Relaxed structures from a DFT study of Ag on Mg's site in MgZn3Se4 (P-43m)

They can include metastable forms and reference structures, such as a clean host or a free molecule. Learned potentials proposed many of the starting structures, and made any amorphous part.

A periodic cell (1 Ag, 5 Mg, 24 Se and 18 Zn atoms, charge -1), relaxed in r2SCAN with forces of up to 0.15 eV/Å left:
48
Lattice="-5.7376 -5.7376 5.7376 -5.7376 5.7376 5.7376 -5.7376 0 -11.4751" pbc="T T T"
Se -10.009 -1.462 -7.2
Se -7.195 1.461 -7.22
Mg -5.731 0.003 -5.758
Zn -8.611 2.866 -5.776
Ag -11.469 -5.72 -5.741
Zn -8.612 -2.871 -5.72
Se -7.185 -1.453 -4.267
Se -9.998 1.471 -4.268
Se -9.959 -4.219 -4.223
Zn -11.462 -2.869 -2.884
Zn -5.736 -2.864 -2.858
Zn -8.608 -0.006 -2.875
Zn -2.853 0.025 -2.872
Zn -11.502 2.865 -2.88
Se -7.2 -4.262 -1.457
Se -4.255 -1.469 -1.475
Se -10.01 -1.448 -1.455
Se -12.949 1.463 -1.457
Se -7.202 1.472 -1.478
Se -10.002 4.256 -1.472
Zn -8.603 -2.855 -0.004
Mg -11.491 0.006 0.012
Mg -5.723 0.007 -0.015
Zn -8.605 2.865 -0.002
Se -10.013 -4.259 1.448
Se -12.954 -1.472 1.47
Se -7.201 -1.447 1.452
Se -10.011 1.472 1.472
Se -4.261 1.459 1.454
Se -7.211 4.262 1.466
Zn -2.85 -0.033 2.848
Zn -11.473 -2.863 2.855
Zn -5.748 -2.868 2.879
Zn -14.358 0.017 2.864
Zn -8.604 -0.004 2.869
Zn -5.707 2.872 2.868
Se -7.246 -4.221 4.219
Se -4.235 4.23 4.231
Se -10.024 -1.452 4.265
Se -7.207 1.471 4.259
Zn -8.598 -2.877 5.715
Mg -5.737 0.008 5.735
Mg -11.481 0.005 5.753
Zn -8.599 2.861 5.763
Se -7.202 -1.464 7.192
Se -10.017 1.461 7.216
Se -7.235 4.224 7.231
Zn -8.617 -0.026 8.617

A periodic cell (1 Ag, 5 Mg, 24 Se and 18 Zn atoms, charge +1), relaxed in r2SCAN with forces of up to 0.11 eV/Å left:
48
Lattice="-5.7376 -5.7376 5.7376 -5.7376 5.7376 5.7376 -5.7376 0 -11.4751" pbc="T T T"
Se -7.258 1.505 -7.183
Zn -8.617 -2.943 -5.761
Mg -5.791 -0.008 -5.738
Zn -8.613 2.957 -5.705
Se -12.885 -1.525 -4.317
Se -7.252 -1.514 -4.283
Se -10.016 1.527 -4.282
Se -9.936 -4.369 -4.204
Zn -14.222 0.033 -2.974
Zn -2.958 -0.045 -2.954
Zn -11.475 -2.944 -2.878
Zn -8.619 0.001 -2.894
Zn -5.735 2.858 -2.86
Zn -11.437 2.961 -2.882
Se -15.648 -1.361 -1.56
Se -10.004 -1.503 -1.507
Se -4.313 -1.45 -1.482
Se -12.901 1.501 -1.519
Se -7.219 1.455 -1.478
Se -7.167 -4.263 -1.438
Se -9.999 4.294 -1.439
Zn -8.608 -2.875 -0.004
Mg -11.442 0.007 -0.027
Mg -5.769 0.001 0.026
Zn -8.604 2.855 -0.005
Se -10.046 -4.265 1.435
Se -7.211 4.29 1.436
Se -7.209 -1.509 1.504
Se -12.9 -1.448 1.476
Se -9.986 1.457 1.476
Se -4.308 1.504 1.503
Se -1.561 -1.354 1.557
Zn -5.729 -2.945 2.868
Zn -14.253 -0.043 2.948
Zn -8.59 -0.001 2.889
Zn -11.478 2.856 2.853
Zn -5.768 2.954 2.872
Zn -2.984 0.047 2.966
Se -7.275 -4.367 4.196
Se -9.966 -1.508 4.277
Se -4.319 -1.523 4.307
Se -7.196 1.529 4.279
Zn -8.593 -2.936 5.743
Mg -11.422 -0.006 5.735
Mg -5.736 0.039 5.734
Zn -8.594 2.962 5.701
Ag -5.737 5.699 5.733
Se -9.945 1.504 7.179

A periodic cell (1 Ag, 5 Mg, 24 Se and 18 Zn atoms, charge +1, atomic moments summing to 1.4 μB), relaxed in r2SCAN with forces of up to 0.12 eV/Å left:
48
Lattice="-5.7376 -5.7376 5.7376 -5.7376 5.7376 5.7376 -5.7376 0 -11.4751" pbc="T T T"
Se -7.208 1.479 -7.193
Zn -8.597 -2.873 -5.776
Mg -5.745 -0.005 -5.724
Zn -8.591 2.892 -5.723
Se -9.989 -4.268 -4.267
Se -7.226 -1.49 -4.274
Se -9.999 1.499 -4.273
Zn -11.505 -2.879 -2.877
Zn -8.609 -0.006 -2.877
Zn -2.892 -0.034 -2.879
Zn -11.447 2.907 -2.883
Zn -5.737 2.858 -2.859
Se -7.216 -4.267 -1.486
Se -10.003 -1.494 -1.49
Se -4.295 -1.463 -1.473
Se -15.646 -1.443 -1.541
Se -12.926 1.491 -1.501
Se -7.212 1.459 -1.47
Se -10.001 4.281 -1.462
Zn -8.606 -2.875 -0.002
Mg -11.463 0.005 -0.024
Mg -5.752 0 0.02
Zn -8.604 2.859 -0.003
Se -10 -4.267 1.478
Se -12.916 -1.465 1.466
Se -7.207 -1.499 1.493
Se -1.56 -1.434 1.536
Se -9.998 1.461 1.464
Se -4.29 1.489 1.491
Se -7.21 4.286 1.458
Zn -5.7 -2.887 2.873
Zn -14.318 -0.041 2.872
Zn -8.603 -0.005 2.871
Zn -2.926 0.038 2.926
Zn -11.474 2.858 2.854
Zn -5.759 2.91 2.872
Se -7.228 -4.266 4.27
Se -9.992 -1.481 4.269
Se -4.294 -1.469 4.291
Se -7.205 1.498 4.263
Mg -11.468 0.002 5.721
Mg -5.736 0.036 5.735
Zn -8.606 2.898 5.708
Ag -5.731 5.624 5.728
Zn -8.62 -2.868 5.767
Se -7.178 -1.471 7.173
Se -9.991 1.482 7.186
Zn -8.544 0.026 8.54

A periodic cell (1 Ag, 5 Mg, 24 Se and 18 Zn atoms, charge +3), relaxed in r2SCAN with forces of up to 0.11 eV/Å left:
48
Lattice="-5.7376 -5.7376 5.7376 -5.7376 5.7376 5.7376 -5.7376 0 -11.4751" pbc="T T T"
Se -7.24 1.502 -7.181
Zn -8.603 -2.904 -5.787
Mg -11.47 0.042 -5.741
Mg -5.78 -0.006 -5.722
Zn -8.589 2.926 -5.697
Se -9.994 -4.328 -4.268
Se -12.89 -1.495 -4.314
Se -7.255 -1.511 -4.274
Se -10.005 1.538 -4.273
Zn -14.227 0.045 -2.984
Zn -11.508 -2.921 -2.879
Zn -2.926 -0.061 -2.916
Zn -8.61 -0.005 -2.878
Zn -11.434 2.934 -2.871
Zn -5.737 2.857 -2.855
Se -15.631 -1.377 -1.569
Se -7.206 -4.266 -1.476
Se -10 -1.513 -1.511
Se -4.312 -1.453 -1.477
Se -12.922 1.503 -1.521
Se -7.217 1.458 -1.472
Se -10.003 4.295 -1.448
Zn -8.607 -2.877 -0.002
Mg -11.451 0.01 -0.045
Mg -5.763 0.005 0.043
Zn -8.605 2.86 -0.005
Se -7.205 4.296 1.446
Se -10.011 -4.268 1.472
Se -7.213 -1.516 1.514
Se -12.902 -1.447 1.473
Se -9.991 1.461 1.468
Se -4.287 1.505 1.505
Se -1.579 -1.369 1.561
Zn -5.698 -2.922 2.871
Zn -14.287 -0.058 2.91
Zn -8.604 -0.003 2.875
Zn -11.476 2.855 2.851
Zn -5.775 2.921 2.855
Zn -2.972 0.065 2.973
Se -7.221 -4.329 4.261
Se -9.963 -1.503 4.27
Se -4.311 -1.491 4.3
Se -7.204 1.536 4.27
Mg -11.435 0 5.718
Zn -8.615 2.925 5.696
Ag -5.732 5.575 5.729
Zn -8.602 -2.898 5.769
Se -9.965 1.495 7.184

A periodic cell (1 Ag, 5 Mg, 24 Se and 18 Zn atoms, charge +3, atomic moments summing to 1.4 μB), relaxed in r2SCAN with forces of up to 0.10 eV/Å left:
48
Lattice="-5.7376 -5.7376 5.7376 -5.7376 5.7376 5.7376 -5.7376 0 -11.4751" pbc="T T T"
Se -7.24 1.491 -7.185
Zn -8.588 -2.88 -5.778
Mg -5.77 -0.008 -5.718
Zn -8.593 2.916 -5.688
Se -12.926 -1.492 -4.277
Se -7.242 -1.506 -4.267
Se -9.999 1.501 -4.277
Se -9.969 -4.303 -4.236
Zn -11.506 -2.89 -2.854
Zn -2.937 -0.057 -2.922
Zn -8.604 -0.007 -2.873
Zn -14.267 0.064 -2.937
Zn -11.408 2.908 -2.871
Zn -5.738 2.853 -2.859
Se -7.195 -4.262 -1.471
Se -9.992 -1.506 -1.5
Se -4.308 -1.456 -1.473
Se -15.685 -1.415 -1.526
Se -12.915 1.498 -1.503
Se -7.22 1.465 -1.477
Se -10.003 4.295 -1.454
Zn -8.606 -2.883 -0.004
Mg -11.436 0.005 -0.027
Mg -5.777 -0.001 0.025
Zn -8.604 2.857 -0.01
Se -7.208 4.292 1.449
Se -10.015 -4.266 1.466
Se -7.218 -1.514 1.502
Se -12.905 -1.45 1.469
Se -1.534 -1.424 1.522
Se -9.983 1.468 1.472
Se -4.295 1.494 1.494
Zn -5.7 -2.898 2.849
Zn -11.472 2.85 2.849
Zn -14.273 -0.053 2.917
Zn -8.605 -0.007 2.867
Zn -2.941 0.06 2.928
Zn -5.789 2.909 2.855
Se -7.248 -4.306 4.234
Se -9.97 -1.503 4.26
Se -4.287 -1.496 4.275
Se -7.205 1.501 4.266
Mg -11.443 -0.008 5.709
Mg -5.736 0.022 5.736
Zn -8.61 2.91 5.674
Ag -5.741 5.709 5.739
Zn -8.619 -2.877 5.772
Se -9.97 1.49 7.178

A periodic cell (1 Ag, 5 Mg, 24 Se and 18 Zn atoms, atomic moments summing to 0.7 μB), relaxed in r2SCAN with forces of up to 0.14 eV/Å left:
48
Lattice="-5.7376 -5.7376 5.7376 -5.7376 5.7376 5.7376 -5.7376 0 -11.4751" pbc="T T T"
Se -7.228 1.491 -7.2
Zn -8.624 -2.915 -5.733
Mg -5.769 -0.005 -5.75
Zn -8.605 2.93 -5.738
Se -7.222 -1.49 -4.277
Se -10.004 1.505 -4.281
Se -9.951 -4.31 -4.204
Zn -11.46 -2.903 -2.879
Zn -14.273 0.005 -2.931
Zn -8.614 -0.004 -2.888
Zn -2.913 -0.013 -2.921
Zn -11.462 2.92 -2.884
Zn -5.733 2.858 -2.869
Se -10.001 -1.476 -1.479
Se -4.291 -1.456 -1.485
Se -12.925 1.49 -1.493
Se -7.213 1.458 -1.478
Se -10 4.275 -1.451
Se -7.178 -4.267 -1.443
Zn -8.607 -2.876 -0.003
Mg -11.467 0.007 -0.012
Mg -5.747 0.002 0.01
Zn -8.605 2.857 -0.003
Se -10.036 -4.268 1.438
Se -7.213 4.278 1.446
Se -12.92 -1.455 1.482
Se -7.211 -1.481 1.478
Se -1.539 -1.422 1.535
Se -9.997 1.46 1.474
Se -4.287 1.488 1.48
Zn -5.746 -2.908 2.874
Zn -14.299 -0.016 2.918
Zn -8.597 -0.004 2.883
Zn -2.931 0.019 2.921
Zn -11.477 2.858 2.863
Zn -5.739 2.925 2.869
Se -7.264 -4.309 4.205
Se -9.994 -1.484 4.272
Se -4.3 -1.501 4.294
Se -7.2 1.505 4.269
Zn -8.59 -2.91 5.723
Mg -11.445 0 5.747
Mg -5.736 0.021 5.734
Zn -8.599 2.925 5.723
Ag -5.735 5.725 5.735
Se -7.168 -1.505 7.169
Se -9.974 1.491 7.196
Se -9.932 -1.425 9.933

A periodic cell (1 Ag, 5 Mg, 24 Se and 18 Zn atoms, charge +2, atomic moments summing to 0.7 μB), relaxed in r2SCAN with forces of up to 0.12 eV/Å left:
48
Lattice="-5.7376 -5.7376 5.7376 -5.7376 5.7376 5.7376 -5.7376 0 -11.4751" pbc="T T T"
Se -7.24 1.502 -7.179
Zn -8.612 -2.915 -5.775
Mg -5.776 -0.006 -5.718
Zn -8.594 2.933 -5.698
Se -9.991 -4.337 -4.253
Se -12.888 -1.499 -4.318
Se -7.254 -1.512 -4.279
Se -10.009 1.532 -4.275
Zn -14.225 0.045 -2.984
Zn -11.502 -2.916 -2.875
Zn -2.929 -0.056 -2.918
Zn -8.614 -0.002 -2.885
Zn -11.434 2.941 -2.87
Zn -5.735 2.858 -2.854
Se -15.628 -1.382 -1.574
Se -7.201 -4.263 -1.473
Se -10.002 -1.508 -1.508
Se -4.314 -1.452 -1.476
Se -12.917 1.502 -1.515
Se -7.219 1.458 -1.475
Se -10.004 4.296 -1.444
Zn -8.607 -2.873 -0.003
Mg -11.445 0.009 -0.034
Mg -5.768 0.005 0.032
Zn -8.605 2.859 -0.005
Se -7.207 4.297 1.441
Se -10.014 -4.265 1.467
Se -7.21 -1.512 1.508
Se -12.9 -1.449 1.473
Se -9.989 1.46 1.47
Se -4.292 1.505 1.5
Se -1.585 -1.376 1.569
Zn -11.476 2.856 2.848
Zn -5.702 -2.916 2.866
Zn -14.285 -0.054 2.913
Zn -8.597 0 2.879
Zn -5.774 2.935 2.857
Zn -2.978 0.063 2.974
Se -7.222 -4.337 4.246
Se -9.962 -1.505 4.273
Se -4.315 -1.497 4.306
Se -7.199 1.532 4.271
Mg -11.438 -0.001 5.713
Mg -5.734 0.051 5.734
Zn -8.612 2.934 5.693
Ag -5.736 5.565 5.732
Zn -8.594 -2.909 5.758
Se -9.964 1.496 7.179

A periodic cell (1 Ag, 5 Mg, 24 Se and 18 Zn atoms, charge +2, atomic moments summing to 2.1 μB), relaxed in r2SCAN:
48
Lattice="-5.7376 -5.7376 5.7376 -5.7376 5.7376 5.7376 -5.7376 0 -11.4751" pbc="T T T"
Se -7.215 1.48 -7.196
Zn -8.583 -2.854 -5.775
Mg -5.744 -0.002 -5.719
Zn -8.598 2.864 -5.691
Se -7.222 -1.485 -4.265
Se -10.002 1.469 -4.264
Se -9.97 -4.252 -4.242
Zn -11.503 -2.861 -2.854
Zn -14.308 0.046 -2.902
Zn -8.597 -0.007 -2.863
Zn -2.909 -0.043 -2.899
Zn -11.416 2.882 -2.865
Zn -5.738 2.859 -2.861
Se -7.208 -4.261 -1.484
Se -15.704 -1.473 -1.501
Se -9.993 -1.489 -1.485
Se -4.289 -1.462 -1.468
Se -12.927 1.489 -1.49
Se -7.21 1.471 -1.472
Se -10.001 4.288 -1.461
Zn -8.604 -2.877 -0.005
Mg -11.453 0.004 -0.016
Mg -5.759 0.003 0.011
Ag -0.001 0.001 0.001
Zn -8.604 2.859 -0.006
Se -10.002 -4.258 1.474
Se -12.921 -1.465 1.458
Se -7.216 -1.49 1.48
Se -1.511 -1.479 1.499
Se -9.996 1.473 1.465
Se -4.284 1.488 1.486
Se -7.208 4.287 1.456
Zn -5.708 -2.86 2.848
Zn -14.299 -0.049 2.887
Zn -8.613 -0.007 2.856
Zn -2.901 0.044 2.896
Zn -11.472 2.858 2.854
Zn -5.793 2.88 2.858
Se -7.238 -4.253 4.236
Se -9.987 -1.485 4.258
Se -4.267 -1.475 4.262
Se -7.208 1.469 4.259
Mg -11.464 -0.002 5.713
Mg -5.736 0.01 5.736
Zn -8.611 2.869 5.681
Zn -8.626 -2.859 5.767
Se -7.207 -1.474 7.209
Se -9.995 1.483 7.191

A periodic cell (1 Ag, 11 Mg, 48 Se and 36 Zn atoms, charge -1), relaxed in r2SCAN:
96
Lattice="5.7376 11.4751 5.7376 5.7376 5.7376 -11.4751 -5.7376 11.4751 -5.7376" pbc="T T T"
Se 1.472 15.745 -12.948
Zn 2.861 14.347 -11.483
Mg 0.002 17.213 -11.489
Zn 2.87 20.092 -11.481
Se 4.269 10.001 -10.007
Se 1.468 12.944 -10.005
Se -1.466 15.747 -10.011
Se 4.274 15.739 -10.01
Se 1.472 18.683 -10.012
Se 4.264 21.493 -10.007
Zn 5.768 8.594 -8.622
Zn 2.873 11.464 -8.615
Zn -0.01 14.337 -8.602
Zn 5.746 14.348 -8.598
Zn 2.872 17.207 -8.616
Zn -0.001 20.075 -8.607
Zn 5.737 20.09 -8.615
Zn 2.86 22.952 -8.603
Zn 5.708 25.833 -8.618
Se 4.273 7.209 -7.211
Se 1.465 10.008 -7.204
Se 7.208 10.024 -7.196
Se -1.472 12.947 -7.204
Se 4.269 12.94 -7.207
Se 1.473 15.742 -7.212
Se 7.215 15.743 -7.207
Se 4.277 18.673 -7.217
Se 1.466 21.473 -7.203
Se 7.198 21.494 -7.216
Se 4.26 24.41 -7.194
Zn 8.62 20.068 -5.77
Zn 2.875 8.6 -5.748
Mg -0.013 11.475 -5.736
Mg 5.733 11.476 -5.73
Zn -2.884 14.332 -5.708
Zn 2.869 14.338 -5.74
Zn 8.623 14.358 -5.707
Mg 0.009 17.213 -5.743
Mg 5.754 17.21 -5.738
Zn 2.882 20.073 -5.74
Mg 5.738 22.949 -5.74
Se 1.471 7.207 -4.271
Se -1.472 10.007 -4.266
Se 4.264 10.004 -4.266
Se 1.464 12.946 -4.267
Se 7.191 12.936 -4.261
Se 4.274 15.735 -4.273
Se -1.457 15.762 -4.268
Se 1.478 18.674 -4.286
Se 7.221 18.676 -4.272
Se 4.285 21.473 -4.281
Se -4.232 12.979 -4.233
Se 9.979 15.715 -4.24
Zn 2.861 5.726 -2.866
Zn -0.007 8.609 -2.877
Zn -2.881 11.504 -2.881
Zn 2.859 11.47 -2.866
Zn 5.736 14.335 -2.858
Zn -0.006 14.354 -2.868
Zn -2.856 17.217 -2.857
Zn 2.873 17.215 -2.878
Zn 8.623 17.179 -2.879
Zn 0.032 20.096 -2.854
Zn 5.747 20.068 -2.882
Zn 2.861 22.918 -2.855
Se 1.468 4.264 -1.469
Se -1.466 7.202 -1.467
Se 4.268 7.202 -1.469
Se 1.466 10.001 -1.465
Se 4.26 12.935 -1.462
Se -1.456 12.952 -1.457
Se 7.196 15.735 -1.455
Se 1.469 15.755 -1.475
Se -1.463 18.693 -1.465
Se 4.283 18.672 -1.479
Se 1.501 21.453 -1.499
Ag 0.007 0.012 0.003
Mg 0.002 5.726 0.002
Zn 2.878 8.611 0.008
Mg 0.003 11.478 0.002
Mg 5.739 11.473 0.015
Zn 8.595 14.331 0.007
Zn 2.861 14.352 -0.002
Mg 0.002 17.228 0
Mg 5.737 17.211 -0.002
Zn 2.858 20.096 -0.031
Se 1.47 7.204 1.469
Se 4.269 10.006 1.475
Se 7.205 12.939 1.481
Se 1.46 12.951 1.459
Se 4.261 15.756 1.458
Se 1.467 18.694 1.465
Zn 2.887 11.506 2.885
Zn 5.706 14.33 2.881
Zn 2.859 17.216 2.856
Se 4.24 12.976 4.239

A periodic cell (12 Mg, 48 Se and 36 Zn atoms), relaxed in r2SCAN:
96
Lattice="5.7376 11.4751 5.7376 5.7376 5.7376 -11.4751 -5.7376 11.4751 -5.7376" pbc="T T T"
Se 1.467 15.745 -12.945
Mg 0.002 11.476 -11.472
Zn -2.867 14.342 -11.476
Zn 2.865 14.345 -11.476
Mg 0.002 17.213 -11.472
Zn 2.865 20.082 -11.476
Se 4.268 10.007 -10.008
Se 1.47 12.946 -10.005
Se -1.469 15.744 -10.004
Se 4.268 15.745 -10.008
Se 1.47 18.684 -10.005
Se 4.268 21.482 -10.008
Zn -0.001 8.604 -8.605
Zn 5.733 8.606 -8.606
Zn 2.869 11.471 -8.609
Zn -0.001 14.341 -8.605
Zn 5.733 14.344 -8.606
Zn 2.869 17.209 -8.609
Zn 5.733 20.081 -8.606
Zn 2.869 22.947 -8.609
Zn 5.733 25.819 -8.606
Se 4.269 7.204 -7.206
Se 1.471 10.006 -7.207
Se 7.205 10.007 -7.208
Se -1.468 12.942 -7.206
Se 4.269 12.942 -7.206
Se 1.471 15.744 -7.207
Se 7.205 15.745 -7.208
Se 4.269 18.679 -7.206
Se 1.471 21.481 -7.207
Se 7.205 21.482 -7.208
Se 4.269 24.417 -7.206
Mg 0.003 5.738 -5.736
Zn 2.87 8.604 -5.739
Mg 0.003 11.476 -5.736
Mg 5.739 11.476 -5.735
Zn -2.869 14.344 -5.742
Zn 2.87 14.342 -5.739
Zn 8.603 14.345 -5.739
Mg 0.003 17.213 -5.736
Mg 5.739 17.213 -5.735
Zn 2.87 20.079 -5.739
Zn 8.603 20.082 -5.739
Se 1.471 7.209 -4.268
Se -1.47 10.007 -4.27
Se 4.268 10.006 -4.267
Se -4.266 12.949 -4.266
Se 1.471 12.946 -4.268
Se 7.207 12.946 -4.267
Se -1.47 15.744 -4.27
Se 4.268 15.744 -4.267
Se 10.006 15.745 -4.271
Se 1.471 18.684 -4.268
Se 7.207 18.684 -4.267
Se 4.268 21.481 -4.267
Zn -2.868 5.734 -2.868
Zn 2.865 5.734 -2.868
Zn -0.001 8.606 -2.872
Zn 5.737 8.604 -2.868
Zn -2.868 11.472 -2.868
Zn 2.865 11.472 -2.868
Zn -0.001 14.344 -2.872
Zn 5.737 14.341 -2.868
Zn -2.868 17.209 -2.868
Zn 2.865 17.209 -2.868
Zn 8.606 17.209 -2.872
Zn -0.001 20.082 -2.872
Zn 2.865 22.947 -2.868
Se 1.467 4.269 -1.469
Se -1.468 7.209 -1.468
Se 4.269 7.204 -1.468
Se 1.467 10.007 -1.469
Se -1.468 12.947 -1.468
Se 4.269 12.942 -1.468
Se 1.467 15.745 -1.469
Se 7.208 15.744 -1.469
Se -1.468 18.684 -1.468
Se 4.269 18.679 -1.468
Se 1.467 21.482 -1.469
Mg 0.003 0.004 0.003
Mg 0.003 5.741 0.003
Zn 2.869 8.607 -0.004
Mg 0.003 11.479 0.003
Mg 5.74 11.476 0.002
Zn 2.869 14.344 -0.005
Mg 0.003 17.216 0.003
Zn 2.869 20.082 -0.005
Se 1.472 7.211 1.472
Se 4.268 10.007 1.467
Se 1.472 12.949 1.472
Se 7.208 12.946 1.469
Se 4.268 15.744 1.467
Se 1.472 18.686 1.472
Zn 2.869 11.472 2.87
Zn 5.737 14.344 2.865
Se 4.269 12.947 4.27

A periodic cell (1 Ag, 11 Mg, 48 Se and 36 Zn atoms, charge +1, atomic moments summing to 1.5 μB), relaxed in r2SCAN:
96
Lattice="5.7376 11.4751 5.7376 5.7376 5.7376 -11.4751 -5.7376 11.4751 -5.7376" pbc="T T T"
Zn 0.027 14.366 -14.336
Se 1.48 15.75 -12.93
Se 4.261 24.425 -12.949
Mg -0.006 11.491 -11.473
Zn 2.874 14.339 -11.472
Mg 0 17.213 -11.467
Zn 2.863 20.085 -11.474
Mg 5.737 22.967 -11.473
Se 4.275 9.994 -10.022
Se 1.472 12.943 -10.005
Se -1.469 15.743 -9.997
Se 4.263 15.747 -10.005
Se 1.464 18.689 -10.007
Se 7.186 18.706 -10.023
Se 4.261 21.496 -10.013
Zn 2.867 5.771 -8.592
Zn -0.002 8.613 -8.602
Zn 5.726 8.593 -8.619
Zn -2.848 11.512 -8.602
Zn 2.871 11.465 -8.618
Zn 5.725 14.344 -8.613
Zn 0.026 14.368 -8.607
Zn 2.866 17.223 -8.611
Zn 8.571 17.23 -8.629
Zn 5.723 20.096 -8.612
Zn 2.863 22.958 -8.615
Se 4.275 7.21 -7.198
Se 1.477 10.002 -7.211
Se 7.207 9.996 -7.222
Se 4.267 12.938 -7.215
Se -1.448 12.955 -7.204
Se 1.477 15.759 -7.196
Se 7.194 15.752 -7.214
Se 4.264 18.693 -7.205
Se 9.958 18.684 -7.24
Se 1.462 21.492 -7.213
Se 7.194 21.49 -7.207
Se 4.264 24.434 -7.213
Zn -2.872 14.335 -5.753
Zn 8.598 14.362 -5.76
Zn 2.859 20.09 -5.75
Zn 2.872 2.878 -5.733
Mg 0.005 5.742 -5.736
Zn -2.842 8.617 -5.708
Zn 2.866 8.613 -5.727
Mg 0.015 11.476 -5.739
Mg 5.737 11.474 -5.75
Zn 2.87 14.34 -5.743
Mg -0.008 17.219 -5.731
Mg 5.729 17.22 -5.738
Zn 8.593 20.085 -5.748
Se 1.476 7.199 -4.265
Se -1.441 10.009 -4.255
Se 4.272 10.011 -4.269
Se 1.472 12.951 -4.27
Se 7.205 12.96 -4.277
Se -1.478 15.736 -4.266
Se 4.261 15.752 -4.271
Se 1.463 18.702 -4.259
Se 7.204 18.685 -4.269
Se 4.26 21.482 -4.263
Se -4.215 12.928 -4.224
Se 9.996 15.739 -4.244
Zn -2.868 5.734 -2.867
Zn 2.862 5.727 -2.861
Zn 0.018 8.6 -2.859
Zn 5.73 8.603 -2.869
Zn 2.867 11.48 -2.873
Zn 5.721 14.349 -2.873
Zn 0.006 14.351 -2.871
Zn 2.86 17.217 -2.87
Zn -0.019 20.105 -2.863
Zn -2.825 11.475 -2.835
Se 1.453 4.254 -1.462
Se -1.466 7.205 -1.47
Se 4.263 7.202 -1.466
Se 1.477 10.01 -1.468
Se 4.27 12.948 -1.469
Se 7.211 15.741 -1.477
Se 1.465 15.759 -1.469
Se 4.27 18.685 -1.469
Se 1.507 21.475 -1.466
Se -1.447 12.961 -1.45
Ag -0.004 0.047 -0.006
Mg 0 5.744 0
Zn 2.868 8.609 -0.003
Mg 0.003 11.467 0.004
Mg 5.737 11.481 0.002
Zn 2.864 14.353 -0.012
Se 1.468 7.213 1.468
Se 4.261 10.017 1.471
Se 7.205 12.948 1.475
Se 4.265 15.746 1.463
Se 1.477 18.688 1.475
Zn 2.859 5.737 2.858
Zn 5.72 14.339 2.866

A periodic cell (1 Ag, 11 Mg, 48 Se and 36 Zn atoms, atomic moments summing to 0.7 μB), relaxed in r2SCAN:
96
Lattice="5.7376 11.4751 5.7376 5.7376 5.7376 -11.4751 -5.7376 11.4751 -5.7376" pbc="T T T"
Se 1.517 18.653 -15.683
Zn -0.007 14.385 -14.351
Zn 2.908 17.208 -14.299
Zn 2.885 22.967 -14.322
Se 4.268 12.934 -12.943
Se 1.478 15.747 -12.929
Se 4.295 18.696 -12.915
Mg 0.01 11.486 -11.497
Mg 5.737 11.459 -11.472
Zn 2.865 14.331 -11.471
Mg 0.001 17.214 -11.469
Zn 2.871 20.089 -11.467
Se 4.274 9.979 -10.011
Se 1.475 12.932 -10.003
Se -1.466 15.736 -10.005
Se 4.266 15.734 -10.004
Se 1.471 18.686 -10.005
Se 4.266 21.5 -10.007
Zn 2.838 5.763 -8.567
Zn 5.743 8.577 -8.609
Zn 2.876 11.45 -8.61
Zn -2.833 11.492 -8.634
Zn 0.012 14.341 -8.607
Zn 5.732 14.333 -8.604
Zn 2.871 17.209 -8.612
Zn 5.727 20.087 -8.615
Zn 2.861 22.96 -8.609
Se 4.265 7.214 -7.186
Se 1.466 10 -7.201
Se 7.213 10.005 -7.208
Se -1.458 12.95 -7.204
Se 4.268 12.931 -7.207
Se 1.473 15.746 -7.205
Se 7.199 15.749 -7.217
Se 4.272 18.68 -7.212
Se 9.962 18.662 -7.244
Se 1.466 21.483 -7.212
Se 7.206 21.482 -7.22
Se 4.264 24.437 -7.216
Zn 8.61 20.057 -5.756
Mg -0.022 5.747 -5.726
Zn -2.875 8.649 -5.748
Zn 2.862 8.608 -5.72
Ag -5.733 11.481 -5.733
Mg 0.002 11.476 -5.733
Mg 5.743 11.476 -5.734
Zn -2.882 14.313 -5.724
Zn 2.868 14.336 -5.741
Zn 8.621 14.398 -5.725
Mg 0 17.209 -5.73
Mg 5.739 17.214 -5.736
Zn 2.872 20.08 -5.749
Se 1.47 7.194 -4.259
Se -1.459 10.01 -4.256
Se 4.27 10.011 -4.261
Se 1.468 12.948 -4.264
Se 7.21 12.966 -4.272
Se -1.477 15.741 -4.257
Se 4.262 15.745 -4.271
Se 1.464 18.698 -4.267
Se 7.2 18.689 -4.266
Se 4.287 21.485 -4.3
Se 9.964 15.788 -4.21
Zn 2.863 5.712 -2.86
Zn 0 8.595 -2.871
Zn 5.731 8.598 -2.866
Zn 2.861 11.472 -2.863
Zn 5.724 14.344 -2.864
Zn 0.005 14.351 -2.865
Zn 2.866 17.223 -2.875
Zn 0.015 20.133 -2.856
Zn 5.729 20.089 -2.877
Se 1.462 4.241 -1.461
Se 4.266 7.192 -1.467
Se 1.469 9.996 -1.47
Se 4.263 12.942 -1.464
Se 7.177 15.747 -1.451
Se 1.467 15.762 -1.471
Se -1.457 18.721 -1.457
Se 4.261 18.696 -1.471
Se 1.524 21.518 -1.51
Zn 2.869 8.596 -0.004
Mg 0.003 11.458 0.005
Mg 5.738 11.475 0.003
Zn 2.858 14.35 -0.009
Zn 8.596 14.351 -0.004
Mg 0.002 17.234 0.002
Se 1.446 12.955 1.447
Se 1.47 7.198 1.472
Se 4.258 10.01 1.462
Se 7.208 12.949 1.466
Se 4.256 15.741 1.472
Se 1.463 18.717 1.462
Zn 2.843 11.482 2.843
Zn 5.719 14.317 2.876
Zn 2.853 17.223 2.854

The host's own cell (MgZn3Se4), relaxed in HSE06 with the lattice held:
{"group": "P-43m", "cell": {"a": 5.738}, "sites": [["Mg", "1a", 0, 0, 0], ["Se", "4e", 0.2556, 0.2556, 0.2556], ["Zn", "3c", 0, 0.5, 0.5]]}
